Calculated properties

| crystal | system | method | remark | result |
|---|---|---|---|---|
| amorphous SiO2 with 4.1 OH per nm² | reaction [C2F3O2]* + Hf(NMe2)4 → NMe2* + [C2F3O2]Hf(NMe2)3 (Hf(NMe2)4 = tetrakis(dimethylamido)hafnium) at a full inhibitor layer of CF3COOH (bound by CF3COOH + OH* → C2O2F3* + H2O; 3.4 per nm²), less one molecule per cell,, 1.45 nm² cell | r2SCAN+rVV10 | an unconfirmed saddle; one patch of a glass that a learned potential made; the slab has a lower form | q_Bader of the reacting Si atom at the transition state 3.33 e; q_Bader of the reacting O atom at the transition state -1.43 e; q_Bader of the reacting Hf atom at the transition state 2.40 e; q_Bader of the reacting N atom at the transition state -1.25 e |
| β-Si3N4(0001) (Cl: 6.0 nm⁻², NH: 6.0 nm⁻²) | etch step (*N)2(*NH)SiCl + HCl(g) → (*N)2SiCl2···*NH2 (HCl adding across the Si-N back bond (to *NH)), supercell cross-section 1.50 nm² | r2SCAN+rVV10 | charges from the smooth valence density | QTAIM charge of the reacting Si atom in the transition state 2.97 e; QTAIM charge of the reacting N atom in the transition state -1.82 e; QTAIM charge of the reacting Cl atom in the transition state -0.71 e; QTAIM charge of the reacting H atom in the transition state 0.53 e |
| clean Co(0001) | reaction SiMe2(NMe2)2 → SiMe2(NMe2)* + NMe2* (SiMe2(NMe2)2 = bis(dimethylamino)dimethylsilane), simulation cell cross-section 0.84 nm² | r2SCAN+rVV10 | crowded by its periodic images | q_Bader of the reacting Si atom at the transition state 2.51 e; q_Bader of the reacting N atom at the transition state -1.28 e |
| bare TiSi2 (C54) (001) | reaction Hf(NMe2)4 → C8H23HfN4* + H* (by C-H scission; Hf(NMe2)4 = tetrakis(dimethylamido)hafnium) at a full inhibitor layer of butanethiol (bound by BuSH → C4H9S* + H*; 5.1 per nm²), simulation cell cross-section 1.57 nm² | r2SCAN+rVV10 | an unconfirmed saddle; the slab has a lower form | q_Bader of the reacting Si atom at the transition state -0.60 e; q_Bader of the reacting Ti atom at the transition state 1.41 e; q_Bader of the reacting C atom at the transition state 0.52 e; q_Bader of the reacting H atom at the transition state -0.31 e |